Simulation summary

## monoclinic HfO2, magnesium replacing hafnium next to magnesium replacing hafnium, charge -2, atom: Mg with 7 O at 2.02 to 2.33 Å, part of the defect
HSE06 ΔSCF on r2SCAN geometries results
remark: such values missed their lab check, which had only other elements; the frozen core may make Mg's shifts 10 to 20% too large
core-level Mg 2p binding-energy shift (relative to Mg on Hf's site at charge -2): 0.30 eV

## α-cristobalite SiO2(101) with 4.9 single silanols per nm², adsorbed product of the step O-Mg(EtCp)* + O3 → O-Mg(EtCpO3)* (earlier: Mg(EtCp)2 binds at O-H and loses EtCp as EtCpH), coverage 0.61 per nm²
r2SCAN on r2SCAN+rVV10 geometries results
remark: the product may have lower forms
shift of the vacuum level by the adsorbate (relative to the adsorbate-free surface): 0.66 eV